First-principles data

| Compound | Space group | System | Method | Result |
|---|---|---|---|---|
| WAs2 | C2/m | Ir substituting for W, 1 in 12 | GGA-PBEsol | density of states within about 0.4 eV of the Fermi level 0.382 states/eV per atom |
| tetragonal Bi<sub>2</sub>O<sub>2</sub>Te (bismuth oxytelluride) | No. 139 | Mg<sub>Bi</sub>, 5.56% Mg doping | GGA-PBEsol | density of states within about 0.4 eV of the Fermi level 0.129 states/eV per atom |
| hexagonal Zr<sub>3</sub>C<sub>2</sub>S | No. 194 | - | GGA-PBEsol | density of states within about 0.4 eV of the Fermi level 0.208 states/eV per atom |
| orthorhombic AuMg<sub>2</sub> | No. 62 | Mg<sub>Au</sub> (q = 0), supercell size: 24 atoms | HSE | density of states within about 0.4 eV of the Fermi level 0.298 states/eV per atom |
| A15 Mo<sub>3</sub>Ge | - | Sb<sub>Ge</sub>, 1 out of 8 | DFT-LDA | density of states within about 0.4 eV of the Fermi level 0.515 states/eV per atom |
| TaZr<sub>3</sub>Se<sub>8</sub> | - | P<sub>Se</sub> (site 4 of 4) in a sheet, 6.25% P doping | GFN1-xTB (tight binding) | density of states within about 0.4 eV of the Fermi level 0.521 states/eV per atom |
| InAl5P4Sb2 | P3m1 | Se substituting for Sb (next to 1 Al and 3 In), 1 in 6 | GGA-PBEsol | density of states within about 0.4 eV of the Fermi level 0.187 states/eV per atom |
| tetragonal BiIn<sub>9</sub>Mg<sub>2</sub> | No. 123 | Ca<sub>Mg</sub>, 1 out of 4 | vdW-DF2 | density of states within about 0.4 eV of the Fermi level 0.445 states/eV per atom |
| hexagonal Ga<sub>3</sub>IrY<sub>2</sub> | No. 194 | - | TM | density of states within about 0.4 eV of the Fermi level 0.494 states/eV per atom |
| monoclinic Nb<sub>3</sub>TaHf<sub>3</sub>C<sub>7</sub> | No. 8 | v<sub>Nb</sub> (q = 0) (site 3 of 3), supercell size: 42 atoms | DFT-LDA | density of states within about 0.4 eV of the Fermi level 0.315 states/eV per atom |
| hexagonal Mg<sub>5</sub>Sr | No. 191 | H<sub>i</sub> (q = 0), supercell size: 72 atoms | GGA-PBEsol | density of states within about 0.4 eV of the Fermi level 0.572 states/eV per atom |
| monoclinic Sn<sub>2</sub>NiCo<sub>3</sub>Y<sub>4</sub> | No. 8 | - | r²SCAN | density of states within about 0.4 eV of the Fermi level 0.604 states/eV per atom; spin polarisation near the Fermi level -23.75 %; largest spin moment on one atom 1.510 μB; energy of mixing from Y2Ni2Sn and Y2Co2Sn in the Cmmm structure 17.38 meV/atom |
| skutterudite Ru<sub>4</sub>YP<sub>12</sub> | - | S<sub>P</sub>, 1 out of 24 | HSE | density of states within about 0.4 eV of the Fermi level 0.113 states/eV per atom |
| tetragonal ordered Ag<sub>3</sub>In<sub>0.25</sub>Al<sub>0.75</sub> | No. 123 | N<sub>i</sub> (q = 0), supercell size: 32 atoms | HSE | density of states within about 0.4 eV of the Fermi level 0.251 states/eV per atom |
| tetragonal WGe<sub>2</sub> (tungsten digermanide) | No. 139 | Ta<sub>W</sub>, 1 out of 9 | r2SCAN+D3(BJ)-ATM | density of states within about 0.4 eV of the Fermi level 0.251 states/eV per atom |
| L10 CuNi | - | Ag<sub>Ni</sub>, 1 out of 16 | GGA-PBEsol | density of states within about 0.4 eV of the Fermi level 1.449 states/eV per atom |
| tetragonal W<sub>4</sub>TiSi<sub>10</sub> | No. 139 | Al<sub>Si</sub> (site 5 of 5), 5% Al doping | GGA-PBEsol | density of states within about 0.4 eV of the Fermi level 0.241 states/eV per atom |
| MgTiPd14 | P4/mmm | - | TM | density of states within about 0.4 eV of the Fermi level 1.061 states/eV per atom |
| monoclinic La<sub>4</sub>GeP<sub>2</sub>Se | No. 10 | - | HSE | density of states within about 0.4 eV of the Fermi level 0.185 states/eV per atom |
| trigonal TaZrC<sub>2</sub> | No. 156 | Zr<sub>Ta</sub> (q = 0) (site 1 of 3), supercell size: 36 atoms | GGA-PBEsol | density of states within about 0.4 eV of the Fermi level 0.265 states/eV per atom |
| trigonal TiNbCSn | No. 164 | v<sub>Nb</sub> (q = 0), supercell size: 32 atoms | r2SCAN+SOC | density of states within about 0.4 eV of the Fermi level 0.469 states/eV per atom |
| tetragonal NiCu<sub>2</sub>AsS<sub>4</sub> | No. 121 | Zn<sub>Cu</sub>, 1 out of 8 | r²SCAN | density of states within about 0.4 eV of the Fermi level 0.516 states/eV per atom |
| triclinic Pt<sub>5</sub>SrSb | No. 2 | Sb<sub>Pt</sub> (q = 0) (site 2 of 5), supercell size: 42 atoms | r²SCAN | density of states within about 0.4 eV of the Fermi level 0.560 states/eV per atom |
| cubic Ir<sub>3</sub>Cr | No. 221 | Pt<sub>Ir</sub>, 1 out of 24 | GGA-PBEsol | density of states within about 0.4 eV of the Fermi level 0.755 states/eV per atom; spin polarisation near the Fermi level 37.59 %; net spin moment of the cell 10.14 μB; largest spin moment on one atom 1.743 μB |
| SrMg2Sn4 | P-1 | - | MS0 | density of states within about 0.4 eV of the Fermi level 0.392 states/eV per atom |
| C40 titanium disilicide | - | - | GGA-PBEsol | density of states within about 0.4 eV of the Fermi level 0.425 states/eV per atom |
| Al2 Bi1 Pd9 | P4/mmm | - | r²SCAN | density of states within about 0.4 eV of the Fermi level 0.547 states/eV per atom |
| hexagonal SnRhMg<sub>2</sub> | No. 194 | Pd<sub>Rh</sub>, 1 out of 8 | GGA-PBEsol | density of states within about 0.4 eV of the Fermi level 0.354 states/eV per atom |
| orthorhombic Cu<sub>2</sub>Ni<sub>3</sub>Co | No. 31 | - | GGA-PBEsol | density of states within about 0.4 eV of the Fermi level 1.180 states/eV per atom; spin polarisation near the Fermi level -56.27 %; shear modulus (Hill average) 78.20 GPa; Young's modulus (Hill average) 208.4 GPa; largest spin moment on one atom 1.701 μB; Poisson's ratio (Hill average) 0.332 |
| PdZn7 | Fm-3m | Al substituting for Zn (next to 12 Zn), 1 in 28 | r2SCAN+SOC | density of states within about 0.4 eV of the Fermi level 0.264 states/eV per atom |
| triclinic Sn<sub>3</sub>Ge<sub>3</sub>Si | No. 1 | v<sub>Si</sub> (q = 0) (site 1 of 2), supercell size: 42 atoms | r²SCAN | density of states within about 0.4 eV of the Fermi level 0.145 states/eV per atom |
| orthorhombic AlInBSb<sub>3</sub> | No. 44 | Sb<sub>Al</sub> (q = 0), supercell size: 30 atoms | HISS | density of states within about 0.4 eV of the Fermi level 0.187 states/eV per atom |